| Compound | Symmetry | Case | Method | Remark | Result |
|---|---|---|---|---|---|
| gaseous SeMe(NHtBu) | - | name: (tert-butylamido)(methyl)selenium | PBE0-D3(BJ)//ωB97X-D3(BJ) | not checked against measurements | vertical ionization potential 8.07 eV |
| 4H-SiC:Pb (P63mc, [Pb] = 1.3×10²¹ cm⁻³, 2.78% of Si sites) | - | ordered array of neutral impurities on hexagonal (h) sites, 4 nearest-neighbor C, pure host's r2SCAN lattice, local symmetry 3m, spin-orbit coupling neglected | LAK on r²SCAN geometries | the same calculation in HSE06 missed its lab check; another form is close in energy, and other methods may prefer it | calculated doped-minus-undoped band gap difference using the host-like band edges -0.073 eV |
| Ni3Si | Pm-3m, cubic | interstitial molybdenum (Mo(i)) diffusion | r²SCAN | not checked against measurements | activation energy for migration in three dimensions 1.64 eV; formation energy of the highest transition state for Mo migration, referenced to bulk Mo 6.62 eV |
| SiH3SiHSiH3 adsorbate on Si-terminated TaSi2(10-12) bearing 9.2 Cl atoms nm⁻² | - | slab cell with a surface area of 1.53 nm² | optB88-vdW//rev-vdW-DF2 | the same calculation in rev-vdW-DF2 missed its lab check on clean surfaces; the surface itself rearranges; the layer rearranges into a higher form than its reference, and a lower one may exist; the layer has a lower arrangement that the search missed; may include a further rebuilding of the surface; the layer is metastable | E_f (vs. SiH4(g), H2(g)) 0.50 eV |